Formula	Symmetry	Functional	Remark	Result
NaLaTi2O6	R3	r²SCAN-L	-	computed largest spacing between adjacent energy levels near the Fermi level 2.431 eV; computed electronic gap between occupied and empty levels 2.431 eV
NiAs-type AlAs	-	OFR2	doubtful	average DOS within approximately ±0.4 eV of the Fermi level 0.258 states/eV per atom